- Y₄SiAsS₂ in P2/m, monoclinic: r²SCAN worst-axis ρ0λ 26.3 ×10⁻¹⁶ Ω m²
- InPt₂Ce₂ in P4/mbm, tetragonal: r²SCAN worst-axis ρ0λ 25.2 ×10⁻¹⁶ Ω m²
- GaRuMg in Amm2, orthorhombic: r²SCAN worst-axis ρ0λ 16.0 ×10⁻¹⁶ Ω m²
- ReZr₂ in P4₂/mnm, tetragonal: r²SCAN worst-axis ρ0λ 25.4 ×10⁻¹⁶ Ω m²
- SrNiSi in Pnma: r²SCAN worst-axis ρ0λ 50.0 ×10⁻¹⁶ Ω m²
- Au3Zn5 in Cmmm: r²SCAN worst-axis ρ0λ 10.2 ×10⁻¹⁶ Ω m²
- V₂Nb₄Ge₃C₃ in C2/c, monoclinic: r²SCAN worst-axis ρ0λ 18.9 ×10⁻¹⁶ Ω m²
- RuFe₂Mn₂ in C2/m, monoclinic: r²SCAN worst-axis ρ0λ 33.8 ×10⁻¹⁶ Ω m²
- BiAg₂NaO₄ in P4/nmm, tetragonal: r²SCAN worst-axis ρ0λ 98.9 ×10⁻¹⁶ Ω m²
- ZnCu₂Pt in Pmmn, orthorhombic: r²SCAN worst-axis ρ0λ 10.4 ×10⁻¹⁶ Ω m²
- ZnNiSm in P6̄2m, hexagonal: r²SCAN worst-axis ρ0λ 20.9 ×10⁻¹⁶ Ω m²
- CoMnN2 in I-42d: r²SCAN worst-axis ρ0λ 38.1 ×10⁻¹⁶ Ω m², current spin polarization 99 %
- CaLa2YCo in P4/mmm: r²SCAN worst-axis ρ0λ 19.3 ×10⁻¹⁶ Ω m²
- Zn₃V₄Ta₂N₃ in C2/c, monoclinic: r²SCAN worst-axis ρ0λ 41.2 ×10⁻¹⁶ Ω m²
- Cu₁₄RhNi in Amm2, orthorhombic: r²SCAN worst-axis ρ0λ 12.3 ×10⁻¹⁶ Ω m²
- Au₃AgBa₃ in Imm2, orthorhombic: r²SCAN worst-axis ρ0λ 26.6 ×10⁻¹⁶ Ω m²
- LaCuAl2Si in I4mm: r²SCAN worst-axis ρ0λ 40.9 ×10⁻¹⁶ Ω m²
- Y₃GeTe₂ in Immm, orthorhombic: r2SCAN+rVV10 worst-axis ρ0λ 29.0 ×10⁻¹⁶ Ω m²
- Sc4CSb2N in P-3m1: r²SCAN worst-axis ρ0λ 53.9 ×10⁻¹⁶ Ω m²
- TaCuBa₂S₆ in P3̄m1, trigonal: r²SCAN worst-axis ρ0λ 141 ×10⁻¹⁶ Ω m²
- Pt₅RhTi₆ in C2/m, monoclinic: r²SCAN worst-axis ρ0λ 12.3 ×10⁻¹⁶ Ω m²
- Ca2PtSi2 in C2/m: r²SCAN worst-axis ρ0λ 51.1 ×10⁻¹⁶ Ω m²
- RhMn₃La₂P₄ in P4̄m2, tetragonal: r²SCAN worst-axis ρ0λ 82.0 ×10⁻¹⁶ Ω m², current spin polarization 35 %
- Ga₂Y₅Te in I4/mcm, tetragonal: r²SCAN worst-axis ρ0λ 41.6 ×10⁻¹⁶ Ω m², current spin polarization 44 %
- In₂PtY₅ in Pbam, orthorhombic: r²SCAN worst-axis ρ0λ 54.4 ×10⁻¹⁶ Ω m²
- SnGaV₄C₂ in P6̄m2, hexagonal: r²SCAN worst-axis ρ0λ 45.2 ×10⁻¹⁶ Ω m²
- In₃Pd₂Ba₂ in C2/m, monoclinic: r²SCAN worst-axis ρ0λ 30.4 ×10⁻¹⁶ Ω m²
- Ga₃Ni₄ in R3̄, rhombohedral: r²SCAN worst-axis ρ0λ 11.4 ×10⁻¹⁶ Ω m²
- Fe2Sb in I4/mmm: r²SCAN worst-axis ρ0λ 39.3 ×10⁻¹⁶ Ω m²
- RuTi₂B₂ in P4/mbm, tetragonal: r²SCAN worst-axis ρ0λ 46.8 ×10⁻¹⁶ Ω m²
- Ni₁₁Hf₉ in I4/m, tetragonal: r²SCAN worst-axis ρ0λ 23.0 ×10⁻¹⁶ Ω m²
- CuPd₆Rh in P4/mmm, tetragonal: r²SCAN worst-axis ρ0λ 14.4 ×10⁻¹⁶ Ω m², current spin polarization 15 %